DFT results

compound  case  functional  remark  log rate (base 10, s⁻¹ per free site) with the gas at 1 Torr as the initial state, at 600 °C  log rate (base 10, s⁻¹ per free site) with the gas at 1 Torr as the initial state, at 800 °C  log rate (base 10, s⁻¹ per free site) with the gas at 1 Torr as the initial state, at 1000 °C  log₁₀ of the first-order rate constant for reaction from the adsorbed state, in s⁻¹, at 400 °C  log₁₀ of the first-order rate constant for reaction from the adsorbed state, in s⁻¹, at 600 °C  log₁₀ of the first-order rate constant for reaction from the adsorbed state, in s⁻¹, at 800 °C
2×1-reconstructed Si(001), otherwise Br-terminated  reaction AsH3(g) → AsH2* + H* (dissociative adsorption) at the two atoms of one dimer (bare Si and bare Si), surface supercell of 2.36 nm²  transition-state theory on RPBE//r2SCAN+rVV10  r2SCAN+rVV10 missed its lab check on barriers  1.4  1.6  1.8  9.5  10.2  10.7